Relaxed structures from a DFT study of trisilylamine adsorbed on bare bixbyite Y2O3(111)

They can include metastable forms and reference structures, such as a clean host or a free molecule. Learned potentials proposed many of the starting structures, and made any amorphous part.

A slab (H9NO72Si3Y48), relaxed in r2SCAN+rVV10 with the first 40 atoms held:
133
Lattice="14.9658 0 0 -7.4829 12.9608 0 0 0 29" pbc="T T F"
O -0.028 6.558 5
O -1.793 9.699 5
O 1.81 9.658 5.001
O 3.585 6.307 5.317
O -3.818 6.697 5.316
O 0.222 12.912 5.317
O 9.199 3.11 5.449
O 7.665 6.412 5.45
O 10.955 0.029 5.457
O 5.573 3.434 5.451
O 2.027 3.454 5.459
O 9.457 9.473 5.458
Y 7.277 2.026 5.811
Y 9.565 5.29 5.811
Y 5.596 5.64 5.811
Y -0.003 8.639 5.75
Y -1.866 5.791 5.893
Y 3.393 8.45 5.894
Y -1.538 11.675 5.894
Y 11.103 2.109 6.04
Y 3.754 2.286 6.041
Y 1.62 5.535 6.039
Y 7.582 8.562 6.041
Y -3.504 8.785 6.039
Y 1.873 11.597 6.039
Y 0.318 2.337 6.259
Y -5.621 11.512 6.259
Y 5.294 12.068 6.259
O 1.976 0.774 6.368
O 13.301 1.325 6.368
O 7.161 10.857 6.368
O 5.379 0.816 6.641
O 11.563 4.25 6.64
O 5.496 7.889 6.642
O -0.355 4.382 6.806
O 3.86 10.463 6.805
O -3.515 11.072 6.805
O -1.696 7.598 7.076
O 1.743 7.694 7.076
O -0.058 10.624 7.076
O 7.548 2.278 7.98
O 5.676 5.27 7.978
O 9.197 5.395 7.976
O 10.996 1.895 8.213
O 3.625 2.481 8.214
O 7.817 8.575 8.211
O 0.284 2.117 8.441
O 2.01 5.123 8.358
O -4.048 8.65 8.36
O -5.802 11.652 8.441
O 2.029 12.132 8.356
O 5.509 12.164 8.443
Y 2.133 0.878 8.841
Y 5.573 1.333 8.81
Y 13.131 1.417 8.825
Y 10.999 4.162 8.809
Y 5.85 7.457 8.809
Y 7.177 10.669 8.844
Y -0.002 4.332 9.014
Y 7.471 4.315 9.021
Y -3.741 10.788 9.029
Y 3.737 10.806 9.014
Y 9.103 1.173 9.222
Y 3.947 4.472 9.229
Y 1.847 7.235 9.19
Y 9.377 7.296 9.205
Y -2.131 7.743 9.212
Y 0.293 10.919 9.206
O -0.256 6.529 9.589
O 1.979 9.453 9.595
O -1.691 9.938 9.616
O -2.02 3.52 9.697
O 5.443 9.468 9.676
O -3.447 12.942 9.682
O 7.14 0.058 9.821
O 11.326 6.143 9.812
O 3.977 6.732 9.826
O 9.272 3.349 10.046
O 5.744 3.232 10.062
O 7.399 6.356 10.055
O 13.214 0.965 10.963
O 1.686 1.067 10.967
O 7.544 10.97 10.972
O -3.979 10.509 11.244
O 3.62 11.15 11.228
O 0.285 4.264 11.25
O 9.463 0.746 11.401
O 3.369 4.39 11.397
O 9.56 7.831 11.377
O 1.687 7.335 11.621
O -1.961 7.789 11.594
O 0.306 10.727 11.677
Y -0.215 6.339 11.792
Y 2.191 9.549 11.776
Y -1.881 10.049 11.819
Y 7.371 0.058 11.994
Y -1.614 3.057 11.973
Y 11.118 6.435 11.999
Y 3.859 6.529 12.001
Y 5.608 10.002 11.991
Y -3.986 12.817 11.995
Y 11.563 0.191 12.146
Y 1.846 2.865 12.178
Y 9.348 2.986 12.21
Y 5.384 3.338 12.23
Y 7.655 6.609 12.227
Y 9.028 9.917 12.194
Y 7.486 12.947 12.277
O 9.367 5.192 12.509
O 7.282 2.215 12.58
O 5.751 5.515 12.585
O 4.006 8.611 12.569
O -1.986 12.116 12.558
O 3.793 1.945 12.731
O 11.384 2.362 12.7
O 7.241 8.681 12.71
O -2.059 5.213 12.875
O -0.011 2.067 13.025
O -5.695 11.917 13.038
O 5.663 11.946 13.028
H -0.078 5.465 14.043
H -2.521 9.22 14.099
Si -1.623 5.924 14.325
H -1.098 7.348 14.302
H -4.867 8.988 14.373
N -3.463 6.759 14.479
Si -3.552 8.431 14.84
H 10.53 4.337 14.986
H 8.98 6.222 15.182
Si 10.384 5.758 15.376
H -1.732 5.212 15.62
H -3.414 8.808 16.267
H 10.665 5.87 16.835

A slab (H9NO72Si3Y48), relaxed in r2SCAN+rVV10 with the first 40 atoms held:
133
Lattice="14.9658 0 0 -7.4829 12.9608 0 0 0 29" pbc="T T F"
O -0.028 6.558 5
O -1.793 9.699 5
O 1.81 9.658 5.001
O 3.585 6.307 5.317
O -3.818 6.697 5.316
O 0.222 12.912 5.317
O 9.199 3.11 5.449
O 7.665 6.412 5.45
O 10.955 0.029 5.457
O 5.573 3.434 5.451
O 2.027 3.454 5.459
O 9.457 9.473 5.458
Y 7.277 2.026 5.811
Y 9.565 5.29 5.811
Y 5.596 5.64 5.811
Y -0.003 8.639 5.75
Y -1.866 5.791 5.893
Y 3.393 8.45 5.894
Y -1.538 11.675 5.894
Y 11.103 2.109 6.04
Y 3.754 2.286 6.041
Y 1.62 5.535 6.039
Y 7.582 8.562 6.041
Y -3.504 8.785 6.039
Y 1.873 11.597 6.039
Y 0.318 2.337 6.259
Y -5.621 11.512 6.259
Y 5.294 12.068 6.259
O 1.976 0.774 6.368
O 13.301 1.325 6.368
O 7.161 10.857 6.368
O 5.379 0.816 6.641
O 11.563 4.25 6.64
O 5.496 7.889 6.642
O -0.355 4.382 6.806
O 3.86 10.463 6.805
O -3.515 11.072 6.805
O -1.696 7.598 7.076
O 1.743 7.694 7.076
O -0.058 10.624 7.076
O 7.551 2.279 7.975
O 5.685 5.272 7.973
O 9.206 5.4 7.978
O 11 1.897 8.215
O 3.624 2.477 8.213
O 7.82 8.575 8.213
O 0.286 2.119 8.444
O 2.008 5.121 8.355
O -4.048 8.643 8.364
O -5.8 11.645 8.441
O 2.031 12.134 8.355
O 5.507 12.169 8.444
Y 2.134 0.873 8.841
Y 5.574 1.334 8.807
Y 13.134 1.42 8.83
Y 11.001 4.157 8.809
Y 5.845 7.458 8.809
Y 7.172 10.671 8.832
Y 0 4.339 9.019
Y 7.474 4.315 9.016
Y -3.736 10.784 9.028
Y 3.732 10.804 9.02
Y 9.103 1.174 9.219
Y 3.951 4.473 9.213
Y 1.847 7.236 9.192
Y 9.376 7.294 9.21
Y -2.133 7.735 9.216
Y 0.299 10.92 9.207
O -0.264 6.532 9.578
O 1.981 9.453 9.598
O -1.688 9.925 9.618
O -2.019 3.527 9.707
O 5.444 9.472 9.672
O -3.442 12.935 9.682
O 7.14 0.064 9.813
O 11.32 6.131 9.84
O 3.98 6.725 9.822
O 9.273 3.347 10.041
O 7.399 6.36 10.049
O 5.753 3.233 10.052
O 1.685 1.042 10.964
O 13.212 0.979 10.971
O 7.538 10.976 10.959
O -3.97 10.498 11.245
O 3.612 11.149 11.237
O 0.281 4.278 11.271
O 9.461 0.749 11.4
O 3.377 4.368 11.361
O 9.568 7.82 11.398
O 1.698 7.328 11.582
O -1.981 7.788 11.624
O 0.306 10.748 11.626
Y -0.221 6.349 11.806
Y 2.175 9.537 11.79
Y -1.858 10.039 11.811
Y 7.365 0.056 11.985
Y -1.617 3.074 11.987
Y 11.091 6.4 12.009
Y 3.835 6.513 12.001
Y 5.597 10.003 11.986
Y -3.983 12.802 11.994
Y 11.56 0.196 12.146
Y 1.866 2.865 12.159
Y 9.334 2.983 12.206
Y 5.382 3.335 12.218
Y 7.632 6.606 12.217
Y 9.011 9.925 12.158
Y 7.485 12.954 12.274
O 9.329 5.184 12.497
O 4.011 8.6 12.545
O 7.274 2.21 12.574
O 5.739 5.511 12.581
O -1.983 12.096 12.569
O 3.803 1.93 12.713
O 11.379 2.379 12.7
O 7.244 8.688 12.705
O -0.007 2.073 13.016
O -1.975 5.269 12.957
O -5.7 11.9 13.035
O 5.662 11.951 13.023
H 0.245 8.824 13.725
H 2.029 4.505 14.028
H -3.579 6.336 14.287
N 0.043 6.251 14.337
Si -2.003 6.132 14.403
H -1.888 7.638 14.542
Si 0.604 7.812 14.789
H 2.095 7.838 14.84
Si 0.928 4.926 14.986
H 0.072 3.747 15.215
H -2.029 5.383 15.681
H 0.075 8.343 16.067
H 1.676 5.289 16.22

A slab (H9NO72Si3Y48), relaxed in r2SCAN+rVV10 with the first 40 atoms held:
133
Lattice="14.9658 0 0 -7.4829 12.9608 0 0 0 29" pbc="T T F"
O -0.028 6.558 5
O -1.793 9.699 5
O 1.81 9.658 5.001
O 3.585 6.307 5.317
O -3.818 6.697 5.316
O 0.222 12.912 5.317
O 9.199 3.11 5.449
O 7.665 6.412 5.45
O 10.955 0.029 5.457
O 5.573 3.434 5.451
O 2.027 3.454 5.459
O 9.457 9.473 5.458
Y 7.277 2.026 5.811
Y 9.565 5.29 5.811
Y 5.596 5.64 5.811
Y -0.003 8.639 5.75
Y -1.866 5.791 5.893
Y 3.393 8.45 5.894
Y -1.538 11.675 5.894
Y 11.103 2.109 6.04
Y 3.754 2.286 6.041
Y 1.62 5.535 6.039
Y 7.582 8.562 6.041
Y -3.504 8.785 6.039
Y 1.873 11.597 6.039
Y 0.318 2.337 6.259
Y -5.621 11.512 6.259
Y 5.294 12.068 6.259
O 1.976 0.774 6.368
O 13.301 1.325 6.368
O 7.161 10.857 6.368
O 5.379 0.816 6.641
O 11.563 4.25 6.64
O 5.496 7.889 6.642
O -0.355 4.382 6.806
O 3.86 10.463 6.805
O -3.515 11.072 6.805
O -1.696 7.598 7.076
O 1.743 7.694 7.076
O -0.058 10.624 7.076
O 7.551 2.279 7.977
O 5.681 5.268 7.973
O 9.208 5.397 7.978
O 10.999 1.901 8.215
O 3.625 2.479 8.213
O 7.819 8.576 8.211
O 0.287 2.117 8.441
O 2.011 5.121 8.356
O -4.046 8.643 8.362
O -5.803 11.649 8.44
O 2.032 12.133 8.357
O 5.506 12.163 8.443
Y 2.134 0.875 8.836
Y 5.575 1.332 8.809
Y 13.133 1.415 8.822
Y 11.005 4.165 8.816
Y 5.85 7.457 8.804
Y 7.173 10.669 8.841
Y 0.002 4.336 9.016
Y 7.474 4.314 9.016
Y -3.74 10.788 9.025
Y 3.732 10.8 9.022
Y 9.107 1.176 9.219
Y 3.95 4.471 9.221
Y 1.848 7.234 9.191
Y 9.377 7.294 9.208
Y -2.134 7.745 9.219
Y 0.297 10.92 9.207
O -0.268 6.531 9.585
O 1.976 9.452 9.6
O -1.691 9.937 9.612
O -2.013 3.518 9.693
O 5.444 9.466 9.68
O -3.447 12.941 9.677
O 7.145 0.064 9.816
O 3.985 6.727 9.813
O 11.32 6.14 9.866
O 9.275 3.355 10.045
O 7.396 6.354 10.046
O 5.749 3.231 10.057
O 13.216 0.959 10.962
O 1.684 1.055 10.964
O 7.541 10.97 10.97
O -3.979 10.516 11.238
O 3.61 11.14 11.24
O 0.298 4.275 11.257
O 9.47 0.755 11.395
O 3.376 4.382 11.387
O 9.549 7.829 11.37
O 1.708 7.31 11.57
O -1.963 7.813 11.623
O 0.304 10.741 11.657
Y -0.224 6.351 11.795
Y 2.173 9.529 11.793
Y -1.875 10.071 11.814
Y 7.38 0.066 11.989
Y -1.612 3.058 11.961
Y 11.104 6.447 12.035
Y 3.857 6.524 11.986
Y 5.599 9.999 11.995
Y -3.989 12.816 11.99
Y 11.561 0.19 12.144
Y 1.853 2.858 12.161
Y 9.352 2.998 12.209
Y 5.387 3.335 12.224
Y 7.643 6.608 12.213
Y 9.022 9.918 12.17
Y 7.485 12.946 12.283
O 9.352 5.207 12.522
O -1.984 12.138 12.541
O 7.289 2.222 12.576
O 5.749 5.511 12.58
O 4.003 8.603 12.572
O 3.793 1.943 12.727
O 11.387 2.365 12.696
O 7.245 8.683 12.718
O -2.011 5.214 12.812
O -0.003 2.071 13.021
O -5.696 11.902 13.042
O 5.663 11.945 13.028
H -4.028 8.297 13.797
H 0.705 8.342 13.842
H -0.206 5.864 14.11
Si -1.859 5.822 14.382
H -3.423 6.051 14.45
H -2.505 9.981 14.364
N -1.652 7.559 14.829
Si -2.982 8.633 14.829
Si -0.055 8.136 15.127
H -1.737 4.838 15.485
H -0.161 9.492 15.734
H 0.767 7.278 16.004
H -3.716 8.815 16.1

A slab (H9NO72Si3Y48), relaxed in r2SCAN+rVV10 with the first 40 atoms held:
133
Lattice="14.9658 0 0 -7.4829 12.9608 0 0 0 29" pbc="T T F"
O -0.028 6.558 5
O -1.793 9.699 5
O 1.81 9.658 5.001
O 3.585 6.307 5.317
O -3.818 6.697 5.316
O 0.222 12.912 5.317
O 9.199 3.11 5.449
O 7.665 6.412 5.45
O 10.955 0.029 5.457
O 5.573 3.434 5.451
O 2.027 3.454 5.459
O 9.457 9.473 5.458
Y 7.277 2.026 5.811
Y 9.565 5.29 5.811
Y 5.596 5.64 5.811
Y -0.003 8.639 5.75
Y -1.866 5.791 5.893
Y 3.393 8.45 5.894
Y -1.538 11.675 5.894
Y 11.103 2.109 6.04
Y 3.754 2.286 6.041
Y 1.62 5.535 6.039
Y 7.582 8.562 6.041
Y -3.504 8.785 6.039
Y 1.873 11.597 6.039
Y 0.318 2.337 6.259
Y -5.621 11.512 6.259
Y 5.294 12.068 6.259
O 1.976 0.774 6.368
O 13.301 1.325 6.368
O 7.161 10.857 6.368
O 5.379 0.816 6.641
O 11.563 4.25 6.64
O 5.496 7.889 6.642
O -0.355 4.382 6.806
O 3.86 10.463 6.805
O -3.515 11.072 6.805
O -1.696 7.598 7.076
O 1.743 7.694 7.076
O -0.058 10.624 7.076
O 7.566 2.271 7.971
O 5.714 5.281 7.963
O 9.218 5.403 7.971
O 10.999 1.898 8.211
O 3.625 2.47 8.207
O 7.816 8.582 8.209
O 1.999 5.115 8.345
O 0.277 2.107 8.438
O -4.045 8.666 8.359
O 2.039 12.13 8.36
O 5.502 12.159 8.443
O -5.808 11.672 8.452
Y 5.582 1.333 8.809
Y 13.131 1.409 8.807
Y 11.005 4.172 8.798
Y 5.828 7.446 8.828
Y 7.171 10.662 8.816
Y 2.125 0.909 8.886
Y 0.021 4.314 9.025
Y 7.489 4.317 9.009
Y -3.748 10.808 9.023
Y 3.734 10.785 9.02
Y 9.11 1.176 9.218
Y 3.972 4.481 9.168
Y 1.836 7.213 9.215
Y 9.377 7.306 9.207
Y -2.135 7.759 9.2
Y 0.311 10.919 9.202
O -0.308 6.493 9.603
O 1.977 9.439 9.592
O -1.689 9.95 9.602
O 4.022 0.001 9.708
O -2.02 3.508 9.672
O 5.456 9.47 9.685
O 7.145 0.055 9.821
O 11.325 6.162 9.811
O 3.949 6.713 9.825
O 5.792 3.222 10.023
O 7.418 6.36 10.035
O 9.295 3.36 10.052
O 13.259 0.969 10.96
O 1.656 1.154 11.042
O 7.553 10.98 10.951
O -3.975 10.535 11.24
O 3.622 11.115 11.241
O 0.315 4.196 11.286
O 3.437 4.294 11.251
O 9.484 0.741 11.383
O 9.566 7.84 11.372
O 1.624 7.306 11.606
O -1.992 7.863 11.684
O 0.319 10.731 11.667
Y -0.348 6.293 11.803
Y 2.181 9.487 11.779
Y -1.866 10.089 11.782
Y -1.69 3.138 11.897
Y 7.396 0.06 11.992
Y 11.171 6.379 11.978
Y 5.587 9.959 11.994
Y -3.98 12.844 12.003
Y 11.579 0.17 12.118
Y 3.761 6.418 12.106
Y 9.026 9.912 12.149
Y 9.374 2.997 12.215
Y 5.443 3.34 12.205
Y 7.657 6.611 12.203
Y 7.506 12.89 12.168
Y 2.008 3.04 12.265
O -2.108 5.153 12.503
O 5.762 5.521 12.506
O 4.005 8.551 12.546
O 7.327 2.214 12.569
O 9.366 5.206 12.564
O -1.977 12.136 12.569
O 3.847 1.945 12.722
O 11.398 2.313 12.708
O 7.263 8.693 12.719
O -5.71 11.915 13.026
O 5.699 11.945 13
O -0.041 2.076 13.3
N 2.716 4.998 14
H 0.149 5.638 14.039
H 5.003 3.704 14.567
Si 1.465 5.893 14.729
H 1.631 7.381 14.656
Si -0.21 2.128 14.936
Si 3.903 4.519 15.158
H -1.366 2.99 15.302
H -0.409 0.767 15.493
H 1.025 2.719 15.526
H 4.579 5.681 15.805
H 3.34 3.669 16.243
H 1.183 5.566 16.154
